Computed values

Q: What does DFT-r2SCAN give for a Ga atom (bonded to 4 O; 3.25 Å from the defect) at an O vacancy (charge +2; the missing O was bonded to 2 In and 1 Zn; nearest metals Zn at 2.0 Å, In at 2.0 Å, In at 2.6 Å, Ga at 3.1 Å and Ga at 3.2 Å) in amorphous phase of InGaZnO4 (270 K/ps quench) (remark: not checked against measurements; a learned potential made the glass; without the cell's charged background, about 0.2 eV higher per unit of positive charge; with the core hole its sign may differ)?
A: The initial-state chemical shift of the Ga 1s binding energy from its mean in the defect-free film is 0.04 eV and the defect-induced initial-state shift in the Ga 1s binding energy of the same atom is 0.04 eV.

Task: estimate the transition-state theory on optB88-vdW//r2SCAN+rVV10 result for the reaction AsH3 → AsH2* + H* (with the H going to the surface's O, opening one of the surface's Si-O bonds) on methyl-functionalized amorphous SiO2 (model of SiOCH) with 2.8 Si-CH3/nm² and 1.4 OH/nm² (1.45 nm² supercell, gas pressure 10 Pa) (remark: r2SCAN+rVV10 missed its lab check on sticking probabilities; a lower path may exist; one patch of a glass that a learned potential made; the slab may have a lower form; with estimated vibrations).
Answer: log10 of the forward rate constant from the adsorbed state (s⁻¹) at 250 °C -14.7